At the r2SCAN level, LaSc3Co4Ge2Si2 [I4mm] shows a K0 of 80 GPa.

According to r2SCAN, a neutral As vacancy (next to 2 Cd and 2 Zn) in CsCdZn3As3 [Pmm2] (32-atom cell, from the pure elements) has a formation energy of 1.65 eV.

According to HSEsol, an isolated sheet of SnGeBi4Se8 [No. 8] (2-layer slab) (remark: doubtful: the k-mesh, or the interpolation on it, may be too coarse) has an electron work function of 6.06 eV.

As measured, As (R-3m) has a work function of 3.75 eV (photoelectric). At the HSEsol level, an isolated sheet of rhombohedral As (4-layer slab) (remark: doubtful) shows an electron work function of 4.41 eV.

According to PBEsol, the (11-20) surface of Nb4AlGeC2 [P-6m2] (6.3 Å film) has an electron work function of 3.83 eV.

According to PBEsol, W8Nb2Ta [No. 12] has a Debye temperature (elastic) of 361.1 K.

According to HSE12s, Ru4Nb3Ta(110) surface [No. 123] (6.4 Å thick film) has a calculated energy gap of 0.00 eV.

According to r2SCAN+SOC, Y4SbBi3 [P2/c] (remark: doubtful) has a D(E) averaged from about 0.4 eV below to about 0.4 eV above EF of 0.136 states/eV per atom.

According to r2SCAN, an Ag-on-Hg substitution in zinc blende HgS (1/27 substitution) has a lattice parameter a of 5.918 Å, a mean distance between the dopant and its 4 nearest neighbours of 2.513 Å and a ΔV/V (per-atom volumes) of -0.569 %.

At the r2SCAN level, Ni4La2P3 [No. 119] shows a volume per atom of 16.3 Å³/atom.

According to BEEF-vdW, SnZnCu2S4 [No. 82] (remark: doubtful: the result may have an error that comes from the set-up or the analysis) has a calculated maximum gap around the Fermi energy of 0.472 eV.

According to PBEsol, CsF2(001) surface [No. 139] (10.7 Å thick film) has a γ_surf of 0.20 J/m^2.

At the PBEsol level, a neutral Ir-on-W antisite in CoIrW2 [No. 123] (supercell of 32 atoms) shows a D(E) averaged from about 0.4 eV below to about 0.4 eV above EF of 0.599 states/eV per atom.

At the HSE06 level, Sn substituting for Ti (site 1 of 4) in Ti8CN4 [P-4m2] (1 in 16) shows a D(E) averaged from about 0.4 eV below to about 0.4 eV above EF of 0.384 states/eV per atom.

According to rev-vdW-DF2, a neutral C interstitial in NbZrGe2Sb2 [No. 99] (24-atom simulation cell, with respect to the elemental phases) has a formation energy of 2.19 eV.

At the HSE06 level, a neutral Ga-on-P antisite (site 1 of 3) in Al3Ga3P5As [No. 3] (supercell of 24 atoms) shows a calculated maximum gap around the Fermi energy of 0.533 eV and a calculated energy gap between occupied and unoccupied states of 0.000 eV.

At the HSE06 level, Bi5Y6Te(010) surface [No. 12] (6.6 Å thick film) shows a D(E) averaged from about 0.2 eV below to about 0.2 eV above EF of 0.418 states/eV per atom.

According to PBEsol, a neutral H interstitial in BiHgNaF6 [No. 143] (27-atom simulation cell, with respect to the elemental phases) has a formation energy of 0.60 eV.

According to HSE06, AgZrMg [No. 129] has a calculated energy gap of 0.00 eV.

At the mBEEF level, In2Ir [No. 140] shows a D(E) averaged from about 0.2 eV below to about 0.2 eV above EF of 0.475 states/eV per atom.

At the LDA level, an isolated sheet of CeH2P2O6 [No. 164] (2-layer slab) shows a valence band maximum below the vacuum level of 6.91 eV.

At the vdW-DF-C09 level, the (101) surface of Ni8Sb [I4/mmm] (12.9 Å film) shows a magnetization M of 0.26 Bohr magnetons per atom.

According to r2SCAN, a Sb-on-Rh substitution in Rh3Ti [No. 221] (1/24 substitution) has a lattice parameter a of 3.839 Å, a mean distance between the dopant and its 12 nearest neighbours of 2.785 Å and a ΔV/V (per-atom volumes) of 1.431 %.

According to PET-OMat-S (machine-learned potential), Cu12Nb2Ti [No. 87] has an isotropic shear modulus μ (Hill approximation) of 27.00 GPa, a VRH-averaged elastic modulus E of 76.21 GPa, an elastic stiffness c11 of 182.4 GPa, an elastic stiffness c12 of 124.4 GPa, an elastic stiffness c13 of 126.3 GPa and an elastic stiffness c33 of 172.4 GPa.

According to PBEsol, Zn3Cd3S2Te3Se [No. 6] has a formation energy of -0.49 eV/atom.

At the PET-OMat-S (machine-learned potential) level, NiCo2Fe3 [No. 156] (remark: not the ground state) shows a lowest Γ-point phonon frequency excluding acoustic modes (imaginary reported as negative) of 65.68 cm-1.

According to MS-PBEl, a neutral W-on-Nb antisite in WNbGeSi3 [No. 99] (24-atom simulation cell, with respect to the elemental phases) (remark: doubtful: it includes the strain energy of another functional's geometry) has a formation energy of 0.66 eV.

At the HSE06+D3 level, a sheet of Y2CBr2 [R-3m] (3 layers) shows a me* of 0.37 m₀.

At the SOGGA level, RhSc3 [No. 62] shows a D(E) averaged from about 0.4 eV below to about 0.4 eV above EF of 1.048 states/eV per atom.

According to HSE06, a Ge-on-In substitution in GaInSc3N5 [No. 160] (1/4 substitution) has a calculated maximum gap around the Fermi energy of 1.503 eV and a calculated energy gap between occupied and unoccupied states of 0.000 eV.

According to r2SCAN, the (11-20) surface of LaIrZn [P-6m2] (10.8 Å film) has an average distance from each atom to its closest neighbor of 2.649 Å, a film thickness t from the outermost nuclear positions of 8.885 Å and a minimum atomic pair distance r_min of 2.428 Å.

At the r2SCAN level, NiPtCs2H6 [No. 164] shows a volume per atom of 17.0 Å³/atom.